[HSE06] Ca2TeF2 in No. 164: calculated bandgap energy = 2.4 eV